* polar Pca2₁ phase of ZrO2 with 3.12 cat.% La and 3.12 cat.% Ta, stress-free, one quasi-random Zr30LaTaO64 cell: HSE06 on r2SCAN+rVV10 geometries (remark: not checked against measurements) calculated VBM–CBM gap (counting any defect levels) 5.23 eV
* amorphous Al2O3 with 7.2 OH per nm², O atom (in CHO2; bonded to C, and to Al of the surface) of reacted HCOOH (split into CHO2 (on Al) and H (on O)), coverage 0.90 per nm²: r2SCAN+rVV10 (remark: one small patch, and a learned potential made the glass; the surface is metastable, as it has a lower form; other products may be lower) O–C bond length 1.27 Å, d(O–Al_surf) 1.84 Å, Δz above the uppermost heavy atom of the adsorbate-free surface 0.0 Å
* Ge dangling bond (backed by two Si and one Ge) with added H near the interface of SiO2 on relaxed Si0.5Ge0.5(001), 0.9 Å into the Si0.5Ge0.5 from interface 1: DFT (r2SCAN) (remark: one site in one model; shallow levels aren't counted; a lower structure may be missing) charge state stable throughout the band gap of Si0.5Ge0.5 0.00 e
* ZrSiO4 (I41/amd), N on O's site, charge -1, atom: Si with 3 O at 1.64 to 1.65 Å and 1 N at 1.65 Å, 1.7 Å from the defect: DFT (r2SCAN) ground-state Bader charge of Si 3.14 e, Bader charge difference Δq of Si (defective minus pristine crystal) -0.05 e
* amorphous In-Ga-Zn oxide (In:Ga:Zn = 3:2:1), In atom (bonded to 6 O; 3.05 Å from the defect) at interstitial H (charge +1; as a hydroxyl; nearest metals Ga at 2.4 Å, In at 2.6 Å, Zn at 2.6 Å, Ga at 2.8 Å and In at 3.1 Å): HSE06 on r2SCAN geometries (remark: such values missed their lab check, which had only other elements; a learned potential made the glass) ¹¹⁵In NMR quadrupolar coupling parameter C_Q -157 MHz
* gaseous Cr(CO)5(CNMe), CNMe: methyl isocyanide: PBE0-D3(BJ) dipole moment 5.87 D, E_HOMO -6.58 eV, calculated H-L gap 5.77 eV, ZPE 239.7 kJ mol⁻¹, standard entropy S° at 298 K 516 J/(mol K), harmonic frequency of the strongest IR band 2076 cm-1
* freestanding (001)-oriented Hf0.5Zr0.5O2 thin film 6 cation layers thick, cut from the ferroelectric orthorhombic Pca2_1 phase, polar axis c, Hf and Zr in alternate planes, 1×2 cell, with 2 × (OH⁻ added on the positive face and H⁺ added on the negative face), doped with 2 Y for Hf and 1 O vacancy per 53 Å² cell, dopants in the middle layers: LDA on r2SCAN+rVV10 geometries (remark: not checked against measurements; the doped film is only metastable; includes a lasting rearrangement of the host) energy of solution of cubic bixbyite Y2O3 with formation of monoclinic HfO2 -0.079 eV per Y
* bare β-Ga2O3(010), Cl atom (bonded to 2 Ga of the surface) of the adsorbed product of the step MoO2Cl2 → MoO2Cl* + Cl*, coverage 0.73 per nm²: r2SCAN+rVV10 (remark: the surface is metastable, as it has a lower form; the product may have lower forms) minimum Cl–Ga bond distance to the substrate 2.29 Å, distance from Cl to the farthest surface Ga atom bonded to it 2.40 Å, Δz above the uppermost heavy atom of the adsorbate-free surface 1.6 Å
* a free-standing (111) film of 5 cation layers cut from polar orthorhombic (Pca21) HfO2, polar axis c, at -3% biaxial strain, with 1 × (OH⁻ added on the positive face and H⁺ added on the negative face) per 42 Å² cell: r2SCAN+rVV10 (remark: not checked against measurements; sensitive to the arrangement of H; the k-mesh can miss a band edge) bulk-referenced electron affinity (positive polarization face) 1.77 eV, EA (bulk band edge, negative polar face) 1.73 eV
* zinc-blende GaAs, vacancy–phosphorus complex (Vac(As)–P(As)), in the lowest form on its migration path: hybrid DFT (HSE06) (remark: a rival form or path lies close; the same calculation in r2SCAN missed its lab check) minimum eigenvalue of the elastic dipole tensor P(q = +1), electron chemical potential at the VBM (positive for a defect that expands the host) -12.3 eV, median eigenvalue of Pij for q = +1 and EF = Ev (positive = lattice expansion) -3.2 eV, most positive principal value of the elastic dipole tensor for charge state +1, Fermi level pinned at the VBM (positive for an expansive defect) -0.7 eV
* Ca-doped polar orthorhombic Hf0.5Zr0.5O2 (Pca2₁) with Ca on 3.12% of cation sites and charge-compensating vacancies on 1.56% of O sites, stress-free, one quasi-random Zr16Hf15CaO63 cell, single domain, axis 1 the long one and 3 along the polarization as counted from fluorite: DFT (PBEsol) (remark: not checked against measurements) piezoelectric tensor component d33 -2.0 pm/V, piezoelectric tensor component d31 -1.7 pm/V, piezoelectric tensor component d32 -2.8 pm/V, piezoelectric tensor component d15 -2.4 pm/V, piezoelectric tensor component d24 8.4 pm/V, piezoelectric strain coefficient d33,f of a laterally clamped film, along c -3.47 pm/V
* Y-substituted wurtzite GaN (16.7% cation-site substitution), (0001) film at -2% biaxial strain, one quasi-random Ga40Y8N48 cell, single domain: DFT (PBEsol) (remark: the same calculation in r2SCAN+rVV10 missed its lab check) piezoelectric strain coefficient d33,f of a clamped thin film, normal to the film plane 2.87 pm/V
* rock salt AlN with Er on 33.3% of the cation sites, stress-free, one quasi-random Al32Er16N48 cell: r2SCAN+rVV10 ECN(Al) 4.8, mean bond length of aluminum atoms 2.018 Å, ECN(Er) 5.5, mean bond length of erbium atoms 2.307 Å, ECN(N) 4.5, mean bond length of nitrogen atoms 2.079 Å
* ordered Hf0.5Zr0.5O2 (Pc, #7), hydrogen–vacancy complex (H(i)–Vac(O)), polar orthorhombic phase, Hf and Zr in alternate (001) planes, charge -2, at a 3-fold site of O, C1 symmetry, local vibrational mode: the 2nd highest of 2: HSE06 at r2SCAN's lattice harmonic vibrational wavenumber 1168 cm-1
* amorphous Si3N4 with 4.3 F and 4.3 NH per nm², etch step (*N)SiF3 + HF(g) + HF(g) → *NH + HF(g) + SiF4(g) (HF breaking the last Si-N back bond, with a second HF as the proton's relay; once the site has reacted with 2 HF), at the Si that starts bonded to F at 1.57, F at 1.57, F at 1.58 and N at 1.68 Å, whose 1.68 Å bond breaks, 1.16 nm² cell: transition-state theory on RPBE//r2SCAN+rVV10 (remark: r2SCAN+rVV10 missed its lab check on barriers; a higher saddle may lie on the way; a lower adsorbed state, with the proton already passed, may exist; its edge-sharing tetrahedra may be unusually reactive; one patch of a glass that a learned potential made; one site of one small amorphous model; the reference surface relaxed to a lower form; the surface is metastable, as it has a lower form) log₁₀ of the surface reaction rate constant k (s⁻¹) from the adsorbed state at 25 °C -8.1, log₁₀ of the surface reaction rate constant k (s⁻¹) from the adsorbed state at 250 °C 0.1
* reaction SnCl2(NH3)⁺(g) → SnCl2⁺(g) + NH3(g): ωB97M-V//ωB97X-D3(BJ) (remark: not checked against measurements) 0 K dissociation energy 2.10 eV
* bare Ru(0001) surface, C atom (in CH3; bonded to 3 H, and to 3 Ru of the surface) of the adsorbed product of the step GaMe3 → GaMe2* + Me*, coverage 0.99 per nm²: r2SCAN+rVV10 (remark: the product may have lower forms) minimum C–H bond length 1.11 Å, distance from C to its farthest bonded H neighbor 1.12 Å, minimum C–Ru bond distance to the substrate 2.28 Å, distance from C to the farthest surface Ru atom bonded to it 2.30 Å, Δz above the uppermost heavy atom of the adsorbate-free surface 1.7 Å
* Ru_6/ML-MoSe2 (ML = monolayer), lowest flat-lying form: r2SCAN+rVV10 minimum Ru-Ru interatomic distance in the cluster 2.24 Å, shortest distance to a surface Se atom 2.39 Å, sum of the Bader charges of the cluster atoms 0.56 e, sum of the Hirshfeld spin moments of the cluster atoms 0.1 Bohr magnetons, cluster–support adhesion energy, E_adh (gas-phase cluster fixed in the adsorbed geometry as reference, positive for binding) 4.38 eV
* reaction Ti(CH3CH(CH3)OH)(CH3CH(CH3)O)3(NH2)* → Ti(CH3CH(CH3)O)3(NH2)* + CH3CH(CH3)OH* on N/Ti-terminated TiN(100): RPBE//rev-vdW-DF2 activation barrier relative to the adsorbed reactant 0.50 eV
* InGaZnO4 quenched into the amorphous state at 270 K ps⁻¹, O atom (bonded to 3 In and 1 Ga; 3.33 Å from the defect) at an O vacancy (charge 0; the missing O was bonded to 1 In and 2 Ga; nearest metals Ga at 1.7 Å, In at 2.0 Å, Ga at 2.1 Å, Ga at 3.0 Å and Zn at 3.3 Å): HSE06 on r2SCAN geometries (remark: such values missed their lab check; a learned potential made the glass) ¹⁷O quadrupolar coupling constant C_Q 2.65 MHz
* alpha-quartz SiO2, vacancy–boron complex (Vac(O)–B(Si)), charge +1, C1 symmetry, local vibrational mode: the highest of 4, mainly a stretch of O-B: DFT (r2SCAN) (remark: its lab check passed, but had no case like this) harmonic vibrational wavenumber 1380 cm-1, mode wavenumber in the harmonic approximation (defect B as B-10 rather than B-11) 1415 cm-1, harmonic vibrational frequency with ¹⁸O substituted for ¹⁶O at an O site 1.36 Å from the defect B atom 1355 cm-1
* W (Im-3m, #229), coherent twin boundary with (112) as the twin plane, under 2% tensile biaxial strain in the plane: PBEsol on r2SCAN geometries (remark: not checked against measurements) fault energy per unit area 783 mJ/m²
* amorphous In-Ga-Zn oxide (In:Ga:Zn = 1:4:1), O atom (neighbours Ga at 1.87 Å (which has 3 O), Ga at 1.89 Å (4 O), In at 2.21 Å (5 O); 2.8 Å from the defect) at an O vacancy (charge +1; the missing O was bonded to 3 Ga; nearest metals Ga at 1.7 Å, Ga at 2.1 Å, Ga at 2.4 Å, Ga at 3.4 Å and In at 3.6 Å): HSE06 on r2SCAN geometries (remark: a learned potential made the glass; this form is never the stable one in HSE06) s-channel spin population in the atom's projector augmented-wave sphere 0.005 electrons, l = 1 projected spin population in the atom's PAW augmentation sphere 0.031 electrons
* 4H-SiC, hydrogen interstitial (H(i)), 4H polytype, charge 0, spin 1/2, about C3v symmetry, nucleus: Si with 4 C at 1.89 to 1.91 Å and 1 H at 1.94 Å, 1.94 Å from the atom with the most spin, mean of 3 alike: PBEsol on HSE06 geometries (remark: this charge is never the stable one) Voronoi spin population of the atom 0.020 electrons